Calculated properties

* BaAg2GeCl6 (space group #146): r2SCAN calculated smallest direct gap 3.333 eV
* Al4TeSeS2 (space group #160): HSE06+D3(BJ) calculated smallest direct gap 2.052 eV, hole mass (harmonic mean over directions) 0.298 m_e, shear modulus (Hill average) 22.31 GPa, Young's modulus (Hill average) 55.74 GPa, elastic constant C11 106.5 GPa, elastic constant C12 27.96 GPa